DFT results

| Formula | System | Theory | Remark | Vertical charge transition level above the Si<sub>0.75</sub>Ge<sub>0.25</sub> VBM (charge +1 → 0) [eV] | E(q = 0, geometry of q = +1) − E(q = 0, relaxed geometry) [eV] | Vertical charge transition level above the Si<sub>0.75</sub>Ge<sub>0.25</sub> VBM (charge 0 → +1) [eV] | E(q = +1, geometry of q = 0) − E(q = +1, relaxed geometry) [eV] | Offset ΔQ of the potential energy minima in the configuration coordinate diagram, +1/0 [amu^½ Å] |
|---|---|---|---|---|---|---|---|---|
| interstitial H near the interface of pseudomorphic Si on Si0.75Ge0.25(001) | 2.7 Å into Si<sub>0.75</sub>Ge<sub>0.25</sub> from interface 1, Si coordination 2 (charge +1) and 1 (charge -1) | HSE06 | one site in one model; a metastable level; this method missed its lab check | 0.77 | 0.05 | 0.68 | 0.05 | 0.8 |